Simulation summary

Q: What does r²SCAN+rVV10 give for hexafluorobutadiene adsorbed on fluorinated monoclinic HfO2(001), with 7.6 bridging F per nm² (associative (non-dissociative) adsorption at 0.95 nm⁻²) (remark: one of several forms of this termination; the surface is metastable, as it has a lower form; at best metastable, as a reacted form is lower in r2SCAN+rVV10)?
A: The sum of the net atomic Bader charges over the adsorbate is -0.09 e and the vacuum level shift ΔE$_{vac}$ due to adsorption is 0.40 eV.

Task: estimate the transition-state theory on optB88-vdW//r²SCAN+rVV10 result for the reaction phenol → OPh* + H* (by O-H scission, with the H going to the surface's N) on bare TiN(100) slab (surface cell area 1.16 nm², p = 10 Pa) (remark: r2SCAN+rVV10 missed its lab check on sticking probabilities; the product can fall back, so it assumes a further step that takes 1 s).
Answer: base-10 logarithm of the per-site net rate in s⁻¹ at 150 °C, assuming no competing reactions 1.4, base-10 logarithm of the per-site net rate in s⁻¹ at 250 °C, assuming no competing reactions -1.4, base-10 logarithm of the per-site net rate in s⁻¹ at 350 °C, assuming no competing reactions -3.4 and base-10 logarithm of the per-site net rate in s⁻¹ at 450 °C, assuming no competing reactions -4.8